Computed values

* vanadium aluminum carbide (V2AlC) [P63/mmc, #194], Co_Al defect: optB86b-vdW on r2SCAN geometries (remark: not checked against measurements) dissolution energy of Co with elemental bulk Co and Al as reference states 1.11 eV
* titanium carbide (TiC) [Fm-3m, #225], Pt_Ti defect: optB86b-vdW on r2SCAN geometries (remark: not checked against measurements) dissolution energy of Pt with elemental bulk Pt and Ti as reference states 4.61 eV